Calculated properties

Compound & Space group & Case & Method & Remark & Surface energy [J/m^2] \\
\hline
AlCo$_2$Ge(10$\bar{1}$0) surface & #187 & - & r2SCAN & - & 1.27 \\
AgPb3Se3Br & Pm-3m & (211) surface & r2SCAN+rVV10 & perhaps lowered by a distortion & 0.29 \\
AlFe$_2$B$_2$ MAB phase(041) surface & - & - & PBEsol & - & 2.18 \\
HfNbMn3Ge & P63mc & (0001) surface & r2SCAN & - & 2.43 \\
BeLiP(0001) surface & #194 & - & r2SCAN & - & 0.50 \\
Rh$_2$S$_3$(01$\bar{1}$5) surface & #148 & - & r2SCAN & - & 0.90 \\
Ca$_3$Si$_4$(10$\bar{1}$3) surface & #176 & - & r2SCAN & may be polar & 1.00 \\
Fe$_3$Mo$_2$Si(111) surface & #212 & - & r2SCAN & - & 2.76 \\
BaCoPd4 & P-6m2 & (11-21) surface & PBEsol & - & 1.30 \\
SnPO$_3$Cl$_3$(201) surface & #12 & - & r2SCAN & - & 0.10 \\
Mn4Ni3Al & Imm2 & (101) surface & r2SCAN & - & 2.03 \\
Ir$_4$Bi$_3$CeO$_{14}$(10$\bar{1}$7) surface & #166 & - & r2SCAN & - & 1.23 \\
CrTb$_6$SbTe(21$\bar{3}$0) surface & #174 & - & r2SCAN & - & 0.90 \\
Al$_6$Ga$_2$Fe(21$\bar{3}$0) surface & #189 & - & r2SCAN & - & 1.07 \\
Mg$_2$CaSe$_3$(112) surface & #139 & - & r2SCAN+rVV10 & - & 0.62 \\
AlInMnCrTi$_4$(10$\bar{1}$4) surface & #160 & - & r2SCAN & - & 1.89 \\
Mn3BSb & Pm-3m & (310) surface & r2SCAN & - & 1.26 \\
Ni$_2$Fe(010) surface & #63 & - & r2SCAN & - & 2.22 \\
TeO$_2$(011) surface & #62 & - & r2SCAN+rVV10 & perhaps lowered by a distortion & 0.40 \\
BiY$_2$Se(10$\bar{1}$3) surface & #194 & - & r2SCAN & - & 0.83 \\
Li2Ca2NdYF12 & P3 & (01-12) surface & r2SCAN & - & 0.72 \\
Fe$_6$Mn$_2$Ta(100) surface & #141 & - & r2SCAN & - & 2.36 \\
InSn2Sb & R3m & (10-14) surface & r2SCAN+rVV10 & - & 0.73 \\
Fe5Co4Ge & R-3m & (11-20) surface & r2SCAN & - & 2.44 \\